Computed values

DFT (r2SCAN) gives SiCO4 [P1] an electron band mass of 0.60 m_0.
DFT (r2SCAN) gives La3Y3Bi3Te2Se [Cm] (4 GPa) (remark: without LO-TO splitting) a highest phonon wavenumber at q = 0 (without LO–TO splitting) of 174 cm-1.